Computed values

crystal	system	theory	remark	kinetic barrier to reach the tetragonal polymorph [meV per formula unit]
polar orthorhombic Hf0.5Zr0.5O2 whose cation sites are 6.25% Y and 6.25% Gd, with 3.12% of the O sites vacant to compensate	zero pressure, single Hf14Zr14Y2Gd2O62 SQS realization, uniform (no nucleation or domain walls) switching through the tetragonal phase	r2SCAN+rVV10	not checked against measurements; the tetragonal structure is distorted; the reversed state isn't stable	24.2
Hf0.5Zr0.5O2:(Al,Ta) in the polar Pca2₁ phase, on 12.5% and 12.5% of cation sites respectively	zero pressure, single Hf12Zr12Al4Ta4O64 SQS realization, uniform (no nucleation or domain walls) switching through the tetragonal phase	r2SCAN+rVV10	not checked against measurements; the tetragonal structure is distorted; the reversed state isn't stable	28.8
polar orthorhombic ZrO2 whose cation sites are 12.5% La and 6.25% Ti, with 3.12% of the O sites vacant to compensate	zero pressure, single Zr26La4Ti2O62 SQS realization, uniform (no nucleation or domain walls) switching through the tetragonal phase	HSE06 on r2SCAN+rVV10 geometries	not checked against measurements; the polar phase is strongly distorted; the tetragonal structure is distorted; the reversed state isn't stable	11.4
polar orthorhombic HfO2 (space group 29) with cation-site Ca at 9.38% and compensating O vacancies on 4.69% of the O sublattice	zero pressure, single Hf29Ca3O61 SQS realization, uniform (no nucleation or domain walls) switching through the tetragonal phase	HSE06 on r2SCAN+rVV10 geometries	not checked against measurements; the polar phase is strongly distorted; a more distorted form of the stress-free polar phase is lower; the tetragonal structure is distorted; the reversed state isn't stable	8.2
polar orthorhombic Hf0.5Zr0.5O2 (space group 29) with cation-site Er at 18.8% and compensating O vacancies on 4.69% of the O sublattice	zero pressure, single Hf13Zr13Er6O61 SQS realization, uniform (no nucleation or domain walls) switching through the tetragonal phase	r2SCAN+rVV10	not checked against measurements; the polar phase is strongly distorted; a more distorted form of the stress-free polar phase is lower; the tetragonal structure is distorted; the reversed state isn't stable	5.2
polar orthorhombic Hf0.5Zr0.5O2 (space group 29) with cation-site Mg at 9.38% and compensating O vacancies on 4.69% of the O sublattice	zero pressure, single Zr15Hf14Mg3O61 SQS realization, uniform (no nucleation or domain walls) switching through the tetragonal phase	HSE06 on r2SCAN+rVV10 geometries	not checked against measurements; the reversed state isn't stable	8.6
polar orthorhombic (Pca21) HfO2 with La on 12.5% of the cation sites and W on 6.25% of the cation sites	stress-free, one quasi-random Hf26La4W2O64 cell, uniform polarization reversal through the tetragonal structure	r2SCAN+rVV10	not checked against measurements; the tetragonal structure is distorted; the reversed state isn't stable	23.2
polar orthorhombic ZrO2 (space group 29) with cation-site Ba at 3.12% and compensating O vacancies on 1.56% of the O sublattice	film orientation (111), biaxial strain -3%, one Zr31BaO63 SQS, switching path: uniform, via tetragonal	r2SCAN+rVV10	not checked against measurements; the tetragonal structure is distorted; the reversed state isn't stable	20.9
polar orthorhombic (Pca21) Hf0.5Zr0.5O2 with Ba on 6.25% of the cation sites and compensating vacancies on 3.12% of the O sites	stress-free, one quasi-random Hf15Zr15Ba2O62 cell, uniform polarization reversal through the tetragonal structure	HSE06 on r2SCAN+rVV10 geometries	not checked against measurements; the tetragonal structure is distorted; the reversed state isn't stable	33.8
polar orthorhombic HfO2 whose cation sites are 12.5% La and 6.25% Ce, with 3.12% of the O sites vacant to compensate	zero pressure, single Hf26La4Ce2O62 SQS realization, uniform (no nucleation or domain walls) switching through the tetragonal phase	HSE06 on r2SCAN+rVV10 geometries	not checked against measurements; the polar phase is strongly distorted; the tetragonal structure is distorted; the reversed state isn't stable	18.9
polar orthorhombic ZrO2 whose cation sites are 6.25% Al and 6.25% Ga, with 3.12% of the O sites vacant to compensate	zero pressure, single Zr28Al2Ga2O62 SQS realization, uniform (no nucleation or domain walls) switching through the tetragonal phase	r2SCAN+rVV10	not checked against measurements; the polar phase is strongly distorted; the tetragonal structure is distorted; the reversed state isn't stable	5.6
polar orthorhombic (Pca21) ZrO2 with Sr on 6.25% of the cation sites and compensating vacancies on 3.12% of the O sites, with the dopants filling adjacent cation planes in turn, normal to the polar phase's c axis	stress-free, Zr30Sr2O62 cell, uniform polarization reversal through the tetragonal structure	HSE06 on r2SCAN+rVV10 geometries	not checked against measurements; the reversed state isn't stable	8.8